Calculations on La3 Si4 Y1 (Amm2) with r²SCAN yield a density ρ of 5.18 g cm⁻³, a cohesive energy of 5.12 eV atom⁻¹ and a N(E_F) of 0.637 per eV per atom. Calculations on cubic perovskite NaBeH3 with r²SCAN yield an atomic volume of 7.3 A^3/atom. Calculations on Pt5ZnAs (P4/mmm) with r²SCAN yield a bandwidth of hyperbolic dispersion of 0.00 eV, a C*_ab of 2, a CIE 1976 lightness (L*) of 86, an a* of 0.00, a CIE b* of 1 and a lowest principal plasma energy of 4.27 eV. With PBEsol, we obtain for Al3 Ba1 Cu6 Sr2 (P-3m1) a density ρ of 5.06 g cm⁻³ and a N(E_F) of 0.48 per eV per atom. With PBEsol, we obtain for N1 P1 Th1 Zn1 (R-3m) a ΔE_f of -1.21 eV atom⁻¹. Calculations on Be1 H4 Li2 (Pc) with HSE06 yield a calculated VBM–CBM gap of 5.49 eV. When GaSe (P63/mmc) is measured, the electronic permittivity is 5.76 (hexagonal, along c). With r²SCAN, we obtain for β-GaSe an electronic dielectric permittivity ε_el (r2SCAN meta-GGA) of 7.02. With r²SCAN, we obtain for Br3 Cl3 Li4 Na2 (P3m1) a ΔE_f of -1.88 eV atom⁻¹. With r²SCAN, we obtain for Bi2 Li3 Pb1 Y3 (P-6m2) a room-temperature resistivity of 60.7 μΩ·cm. Calculations on rhombohedral CsGeCl3 (R3m) with r²SCAN+rVV10 yield an atomic volume of 30.8 A^3/atom. With r²SCAN, we obtain for C4 Nb3 Sc1 (Pm-3m) a net magnetic moment μ of 0.00 Bohr magnetons per atom. Calculations on F1 Hg1 O2 Se1 (P-1) with the Bethe-Salpeter equation (on r²SCAN's bands) yield a Bethe-Salpeter binding energy E_b of the first singlet exciton of 0.931 eV, an energy separation from S_1 to the first bright excitonic state of 0.000 meV, a first bright exciton's total oscillator strength of 5.02 per nm³, a lowest bright exciton oscillator strength for optimally polarised light of 15.1 per nm³ and an E(S_1) − E(T_1) of 666.7 meV. With PBEsol, from the optical spectrum, we obtain for Al1 Mo2 Nb1 (P42/mmc) (wavelength: 633, thickness: 10) an ω_p,intra of 3.18 eV. Calculations on F5 Li2 Mo1 (I4/m) with r²SCAN+U yield a site magnetic moment (max.) of 1.76 μ_B, a J_s of 0.00 T and a FM stabilisation energy against the most favourable competing order of -13 meV per magnetic atom. With phonons alone in PBEsol, at 300 K, we obtain for Al1 In1 Li1 Mg3 (P4mm) a 300 K mean free path of conduction electrons of 13.0 nm. Calculations on Ag1 Au1 I4 Zn1 (I-4) with r²SCAN yield a density ρ of 5.91 g cm⁻³ and a cohesive energy of 2.19 eV atom⁻¹.